First-principles data

- aluminum nitride in P6_3mc, (10-11) cleavage, wurtzite structure, cut between atomic planes 0.39 Å apart, with Al outermost on both sides: r²SCAN (remark: may depend on the slab's thickness) largest site magnetic moment with the two halves moved rigidly far apart 0.32 μ_B
- nickel in Fm-3m, unsupported 2.94-nm-thick nanosheet with (100) faces, made, 17 atomic layers: RPBE on rescaled PBEsol geometries maximum atomic magnetic moment 0.74 μ_B, lowest site magnetic moment (largest moment taken as positive) 0.65 μ_B, net total of the atom-resolved magnetic moments (17-atom cell) 11.40 μ_B
- vanadium trialuminide in I4/mmm, (110) cleavage, D022 structure, cut between atomic planes 1.32 Å apart, with Al outermost on one side and V and Al on the other: r²SCAN (remark: r2SCAN probably overstates the clean faces' magnetism) maximum atomic moment m_max at a rigid cleavage opening of 3.6 Å 2.09 μ_B, largest site magnetic moment with the two halves moved rigidly far apart 2.08 μ_B
- AlSb in F-43m, cleavage on the (111) plane, cut between atomic planes 2.67 Å apart, with Al outermost on one side and Sb on the other: r²SCAN maximum atomic moment m_max at a rigid cleavage opening of 1.9 Å 0.20 μ_B, maximum atomic moment m_max at a rigid cleavage opening of 2.6 Å 0.23 μ_B, maximum atomic moment m_max at a rigid cleavage opening of 3.6 Å 0.23 μ_B
- Al3 Hf1 in I4/mmm, free-standing [110] nanowire (d = 0.56 nm), D022 structure, 8 atoms per repeat, as Al6Hf2: PBEsol on rescaled r²SCAN geometries (remark: partly reconstructed from the ideal cut; functionals differ widely on its moments; another spin state competes) maximum atomic magnetic moment 0.00 μ_B
- ZrSi2 in Cmcm, free-standing 0.93 nm diameter [001] nanowire, 15 atoms per repeat, as Zr5Si10: r²SCAN (remark: partly reconstructed from the ideal cut; magnetic here, unlike the bulk, perhaps spuriously) maximum atomic magnetic moment 0.38 μ_B, lowest site magnetic moment (largest moment taken as positive) -0.02 μ_B, net total of the atom-resolved magnetic moments (15-atom cell) 0.44 μ_B
- Ru in P63/mmc, cleavage through a sheet of Zn on Ru sites in the (0001) plane, 3.95 Zn per nm² or 1 per 4 primitive cells of the plane, neutral cell, cut between atomic planes 2.13 Å apart: r²SCAN (remark: r2SCAN probably overstates the clean faces' magnetism) largest site magnetic moment with the two halves moved rigidly far apart 0.48 μ_B
- cobalt in P6_3/mmc, unsupported 1.19-nm-thick nanosheet with (0001) faces, made, 6 atomic layers, with 9.6 O atoms/nm² adsorbed in an ordered layer on the top face: RPBE on rescaled PBEsol geometries maximum atomic magnetic moment 1.78 μ_B, lowest site magnetic moment (largest moment taken as positive) 0.09 μ_B, net total of the atom-resolved magnetic moments (13-atom cell) 20.03 μ_B
- titanium in P6_3/mmc, unsupported 1.86-nm-thick nanosheet with (0001) faces, made, 8 atomic layers: r²SCAN (remark: magnetic here, unlike the bulk, perhaps spuriously; functionals differ widely on its moments) maximum atomic magnetic moment 0.92 μ_B, lowest site magnetic moment (largest moment taken as positive) -0.27 μ_B, net total of the atom-resolved magnetic moments (8-atom cell) 1.42 μ_B
- rhodium in Fm-3m, cleavage fracture on a (111) plane decorated with W_Rh substitutional defects, 4.0 W per nm² or 1 per 4 primitive cells of the plane, neutral cell, cut between atomic planes 2.19 Å apart: r²SCAN (remark: r2SCAN probably overstates the clean faces' magnetism) maximum atomic moment m_max at a rigid cleavage opening of 1.4 Å 0.45 μ_B, maximum atomic moment m_max at a rigid cleavage opening of 2.2 Å 0.50 μ_B, largest site magnetic moment with the two halves moved rigidly far apart 0.45 μ_B
- Al1 Sc1 in Pm-3m, free-standing [111] nanowire (d = 1.26 nm), 38 atoms per repeat, as Al19Sc19: PBEsol on rescaled r²SCAN geometries (remark: partly reconstructed from the ideal cut; functionals differ widely on its moments) maximum atomic magnetic moment 0.00 μ_B
- niobium arsenide in I4_1md, unsupported 1.13-nm-thick nanosheet with (112) faces, made, 10 atomic layers, unlike faces with the top one Nb-terminated, with 3.2 N atoms/nm² adsorbed in an ordered layer on the top face: RPBE on rescaled r²SCAN geometries (remark: functionals differ widely on its moments) maximum atomic magnetic moment 0.00 μ_B